{"compound": "CoSi2(111) without adsorbates, its outer trilayer consisting of one Co plane between two Si planes", "system": "surface Si atom (bonded to 3 Co and 2 Si, and to B of the adsorbate; level with the adsorbate-free surface's top heavy atom) beside reacted B2H6 (split into B2H5 (on Co and Si) and H (on Co)), surface concentration Γ = 0.91 nm⁻²", "method": "r²SCAN+rVV10", "remark": "other products may be lower", "minimum Si–Co bond length [angstrom]": 2.23, "maximum Si–Co bond length [angstrom]": 2.34, "lower end of the Si–Si bond-length range [angstrom]": 2.57, "maximum Si–Si bond length [angstrom]": 2.59, "interatomic distance of the Si-B bond (substrate to adsorbate) [angstrom]": 1.98}